Simulation summary

Cs₂NaSbO₄ (I4̄), under 1.5 GPa by PET-OMat-S (machine-learned potential) => volume per atom 21.7 Å³/atom
Pt₂In (P6₃/mmc), under biaxial strain of +1% in the (0001) plane by MS0 => volume per atom 16.7 Å³/atom
HfZr3Pb2As2 (P-3m1), P-3m1 order with 17% unlike pairs by PET-OMat-S (machine-learned potential) => volume per atom 23.0 Å³/atom
TaRu₄Ge₃ (I4/mmm) by PET-OMat-S (machine-learned potential) => volume per atom 14.6 Å³/atom
germanium tetrahydride (P2₁2₁2₁) by r²SCAN+rVV10 => volume per atom 12.6 Å³/atom
CuAlTe2 (Pmn21) by SG4 => volume per atom 26.9 Å³/atom
ScTa₂Al₄ (I4/mmm) by r²SCAN+D3(BJ)-ATM => volume per atom 17.5 Å³/atom
RbCrTeO₆ (P312), under 15 GPa by PET-OMat-S (machine-learned potential) => volume per atom 12.9 Å³/atom
211 MAX phase Ti₂AlC, under biaxial strain of +1.5% in the (101̄0) plane by optPBE-vdW => volume per atom 14.4 Å³/atom
Cr₂TiW₂N₅ (P3m1), under biaxial strain of +1% in the (0001) plane by PBEsol => volume per atom 9.3 Å³/atom
In₄Ga₂N₅As (P3m1) by rev-vdW-DF2 => volume per atom 16.2 Å³/atom
Ir₂PbB₂ (I4/mmm) by PBEsol => volume per atom 13.7 Å³/atom